{"compound": "amorphous InGaZnO4 with a low mass density of 5.53 g cm⁻³", "system": "In atom (bonded to 6 O; 2.79 Å from the defect) at an O vacancy holding one H (charge -1; as H on metal; the missing O was bonded to 2 In, 1 Ga and 1 Zn; nearest metals Zn at 1.9 Å, Ga at 2.0 Å, In at 2.6 Å, In at 2.8 Å and Ga at 3.2 Å)", "method": "HSE06 on r2SCAN geometries", "remark": "such values missed their lab check, which had only other elements; a learned potential made the glass; metals trap two of the electrons, and in HSE06 such forms are almost never as stable as charge +1", "quadrupole coupling constant C_Q of ¹¹⁵In [MHz]": 227}